First-principles data

InGaZnO4 (amorphous, quench rate = 270 K/ps), O atom (bonded to 2 In and 1 Zn; 3.08 Å from the defect) at an O vacancy holding two H (charge 0; as two H on metals; the missing O was bonded to 3 Zn; nearest metals Zn at 1.6 Å, Zn at 2.1 Å, Zn at 2.3 Å, Zn at 3.1 Å and In at 3.7 Å) by r2SCAN (remark: not checked against measurements; a learned potential made the glass; with the core hole its sign may differ) => initial-state O 1s binding-energy shift (relative to its element's mean in the defect-free film) -0.19 eV, initial-state O 1s binding-energy shift (relative to the same atom without the defect) 0.17 eV